Simulation summary

Calculations on Na₅FeO₄ in Pmmn, orthorhombic with PBE+U yield an a-axis lattice constant of 7.230 Å, a lattice constant b of 7.473 Å and a cell parameter along the c axis of 5.477 Å. With HSE, we obtain for ZnTe2O5 in Pbcn a calculated VBM–CBM gap of 3.32 eV. Calculations on MnCo₇ in P4/mmm, tetragonal (+1% biaxial strain in the (110) plane) with MEAM (force field) yield an average volume per atom of 11.2 Å³/atom. Calculations on Cd₂HgS₂Se in P3m1, trigonal (+0.8% biaxial strain in the (0001) plane) with GGA-PBE yield a minimum optical phonon frequency ω_min at the Γ point (imaginary modes negative) of 26.27 cm^-1.